With r2SCAN meta-GGA, we obtain for Cu₄Au₄Sn [I4/m, #87] an absorptive part of the interband relative permittivity at 3 eV of 9.3 and an absorptive part of the interband relative permittivity at 5 eV of 5.0.

With r2SCAN meta-GGA, we obtain for Ir2In2B [Immm] an absorptive part of the interband relative permittivity at 3 eV of 8.3 and an absorptive part of the interband relative permittivity at 5 eV of 11.

Calculations on Rh₅In₂As [Pbam, #55] with r2SCAN meta-GGA yield an absorptive part of the interband relative permittivity at 3 eV of 11 and an absorptive part of the interband relative permittivity at 5 eV of 7.9.

With r2SCAN meta-GGA, we obtain for Fe₁₅Co [Pm3̄m, #221] an absorptive part of the interband relative permittivity at 3 eV of 15 and an absorptive part of the interband relative permittivity at 5 eV of 6.0.

Calculations on PrOs₂Si₂ [I4/mmm, #139] with r2SCAN meta-GGA yield an absorptive part of the interband relative permittivity at 3 eV of 9.0 and an absorptive part of the interband relative permittivity at 5 eV of 9.8.

With r2SCAN meta-GGA, we obtain for ScHfRhCu [F4̄3m, #216] an absorptive part of the interband relative permittivity at 3 eV of 7.8 and an absorptive part of the interband relative permittivity at 5 eV of 11.

Calculations on RuIn2 [P4/mmm] with r2SCAN meta-GGA yield an absorptive part of the interband relative permittivity at 3 eV of 6.2 and an absorptive part of the interband relative permittivity at 5 eV of 13.

Calculations on MgZr₃N [Cmcm, #63] with r2SCAN meta-GGA yield an absorptive part of the interband relative permittivity at 0.5 eV of 40, an absorptive part of the interband relative permittivity at 0.75 eV of 30, an absorptive part of the interband relative permittivity at 1 eV of 26, an absorptive part of the interband relative permittivity at 1.25 eV of 25, an absorptive part of the interband relative permittivity at 1.5 eV of 26 and an absorptive part of the interband relative permittivity at 2 eV of 21.

With r2SCAN meta-GGA, we obtain for Pt12ZnGa3 [P4/mmm] an absorptive part of the interband relative permittivity at 3 eV of 15 and an absorptive part of the interband relative permittivity at 5 eV of 6.1.

With r2SCAN meta-GGA, we obtain for YAlSi [P-6m2] an absorptive part of the interband relative permittivity at 0.5 eV of 60, an absorptive part of the interband relative permittivity at 0.75 eV of 56, an absorptive part of the interband relative permittivity at 1 eV of 37, an absorptive part of the interband relative permittivity at 1.25 eV of 29, an absorptive part of the interband relative permittivity at 1.5 eV of 26 and an absorptive part of the interband relative permittivity at 2 eV of 32.

Calculations on ScRhIrGa [Pmmm, #47] with r2SCAN meta-GGA yield an absorptive part of the interband relative permittivity at 0.5 eV of 33, an absorptive part of the interband relative permittivity at 0.75 eV of 47, an absorptive part of the interband relative permittivity at 1 eV of 45, an absorptive part of the interband relative permittivity at 1.25 eV of 33, an absorptive part of the interband relative permittivity at 1.5 eV of 28 and an absorptive part of the interband relative permittivity at 2 eV of 19.

With r2SCAN meta-GGA, we obtain for CaMg₄Ag [Pmma, #51] an absorptive part of the interband relative permittivity at 0.5 eV of 102, an absorptive part of the interband relative permittivity at 0.75 eV of 44, an absorptive part of the interband relative permittivity at 1 eV of 26, an absorptive part of the interband relative permittivity at 1.25 eV of 24, an absorptive part of the interband relative permittivity at 1.5 eV of 26 and an absorptive part of the interband relative permittivity at 2 eV of 15.

With r2SCAN meta-GGA, we obtain for Mg2RuGa3 [Cmcm] an absorptive part of the interband relative permittivity at 3 eV of 19 and an absorptive part of the interband relative permittivity at 5 eV of 10.

Calculations on SrLaGe₄ [I4̄m2, #119] with r2SCAN meta-GGA yield an absorptive part of the interband relative permittivity at 0.5 eV of 26, an absorptive part of the interband relative permittivity at 0.75 eV of 24, an absorptive part of the interband relative permittivity at 1 eV of 34, an absorptive part of the interband relative permittivity at 1.25 eV of 39, an absorptive part of the interband relative permittivity at 1.5 eV of 26 and an absorptive part of the interband relative permittivity at 2 eV of 17.

Calculations on La2Rh4Ga3Ge [P-4m2] with r2SCAN meta-GGA yield an absorptive part of the interband relative permittivity at 3 eV of 13 and an absorptive part of the interband relative permittivity at 5 eV of 6.2.

Calculations on Ba4Zn3Bi8 [P-4m2] with r²SCAN+rVV10 yield an absorptive part of the interband relative permittivity at 3 eV of 12 and an absorptive part of the interband relative permittivity at 5 eV of 7.2.